DFT results

r2SCAN meta-GGA predicts that an O vacancy holding one H in amorphous InGaZnO4 (cooled at 3 K/ps) (charge +1, with H bonded to Ga at 1.65 Å, In at 2.02 Å, and 2.58 Å from the nearest O) (remark: a learned potential made the glass; this method's wavenumbers just missed their lab check) has a maximum harmonic vibrational wavenumber of H of 1568 cm⁻¹ and a net Bader charge of H of -0.46 e.